Calculated properties

Within r2SCAN with HSE06 band edges, Be vacancy in zinc-blende BeSe (F-43m) (remark: further charges may be stable) is found to have a (-/2-) double acceptor level above the valence band of 1.73 eV and a (-/2-) double acceptor level below the conduction band of 1.76 eV. Within hybrid DFT (HSE06), Be on Al's site next to Zr on Al's site in wurtzite AlN (P63mc) (remark: at or just beyond a band edge in HSE06) is found to have a (-/2-) double acceptor level above the valence band of 5.89 eV and a (-/2-) double acceptor level below the conduction band of -0.29 eV. Within r2SCAN with HSE06 band edges, interstitial Mg (Mg_i) in magnesium niobate (MgNb2O6) (Pbcn) (under the most favorable growth conditions for the defect) is found to have a formation energy for EF in the middle of the band gap of -0.87 eV. Within DFT (r2SCAN), the (101) surface of BaRhGe3 (I4mm) (ending in Ge over Ge and Rh) is found to have a work function φ of 4.7 eV. double perovskite Ba2MgTeO6 (100) (top layer O, then 2 Ba, from the bulk band edges) was studied in DFT (r2SCAN), where its conduction band minimum below the vacuum level equals 1.2 eV. Ti5VC3 (001) (C2/m) (top layer a half-occupied layer of C, then Ti, Ti2C and V) was studied in DFT (r2SCAN), where its out-of-plane displacement of outer carbon atoms (positive away from the slab centre) equals -0.40 angstrom. Within hybrid DFT (HSE06), CoMnO4 (Pmc21) is found to have a computed electronic band gap of a single layer of 2.78 eV. A vacancy–vacancy defect pair (VZn–VZn) in zincite (zinc(II) oxide) was studied in PBE0 (remark: v_Zn–v_Zn(-4) may not be converged), where its (3-/4-) transition level above the valence band equals 2.85 eV. ZnBeS2 (110) (Pna21) (top layer Zn, then S, from the bulk band edges) was studied in hybrid DFT (HSE06), where its conduction band minimum below the vacuum level equals 2.2 eV. Within r2SCAN with HSE06 band edges, Zr replacing Sc (ZrSc) in CaAgScS3 (P21/m) is found to have a (+/0) donor level above the valence band of 1.54 eV and a donor ionization energy (+/0) of 0.02 eV. Within r2SCAN+rVV10 with HSE06 band edges, an interstitial H atom (H_i) in Ag2BeSnSe4 (I-4) (under the most favorable growth conditions for the defect) (remark: further charges may be stable) is found to have a formation energy (charge +1, Fermi level at VBM) of 0.74 eV and a formation energy (charge -1, Fermi level at VBM) of 3.05 eV. A vacancy on the Se sublattice (VSe) in lanthanum copper oxyselenide (LaCuOSe) (P4/nmm) (under the most favorable growth conditions for the defect) was studied in r2SCAN with HSE06 band edges (remark: further charges may be stable), where its formation energy for EF in the middle of the band gap equals 2.06 eV.